DFT results

Formula	System	Functional	Remark	Ionization energy [eV]
Ga$_2$SeS	sheet, +1% biaxial strain in its plane	HSE06@PBE	-	6.4
Tl$_2$O	sheet, -3% biaxial strain in its plane	HSE06@PBE	-	5.3
As$_2$S$_3$	sheet, +2% uniaxial strain in its plane, at right angles to a shortest lattice vector, other dimensions held	GGA-PBEsol	-	5.8
CdZnBr4	sheet	PBEsol+D3(BJ)	-	6.9
Sb2SeTe2	sheet	DFT-LDA	doubtful	5.6
GaS	sheet, on the lattice of GaSe	HSE06@PBE	-	6.5
WMoS2Te2	sheet	GGA-PBE	doubtful	4.3
InGaS$_2$	sheet	HSE06@PBE	doubtful	7.0
Sn$_2$GeS$_5$Se	sheet	GGA-PBE	doubtful	6.6
In$_5$GaS$_6$	sheet	HSE06@PBE	doubtful	6.9
WTe$_2$	sheet, +1.6% uniaxial strain in its plane, at right angles to a shortest lattice vector, other dimensions held	HSE06@PBE	-	4.8
AsSbSeTe$_2$	sheet	PW91	doubtful	4.8
Cd$_3$ZnBr$_8$	sheet, on the lattice of Cd3ZnCl8	DFT-LDA	-	6.8
In$_2$SeS	sheet	PBEsol+D3	-	6.2
Sn$_2$SSe	sheet, -1.2% uniaxial strain along a shortest lattice vector	HSE06@PBE	-	4.5
InS	sheet, on the lattice of InSe	HSE06@PBE	-	6.7
InTe	sheet, on the lattice of InSe	HSE06@PBE	-	5.3
Sb$_2$AsPS$_8$	sheet	r²SCAN+D4	-	5.8
HfPtS$_2$Se$_2$	sheet	WC	doubtful	5.5
MoSe$_2$	sheet, +1% biaxial strain in its plane	GGA-PBEsol	-	5.4
Bi$_5$SbSeTe$_8$	sheet, +1.5% uniaxial strain along a shortest lattice vector, other dimensions held	DFT-LDA	-	5.5
BiInTe$_3$	sheet	GGA-PBEsol	doubtful	5.2
PbBr2	sheet	revPBE	-	6.9
HfZrS2Se2	sheet, -0.75% biaxial strain in its plane	GGA-PBEsol	-	5.8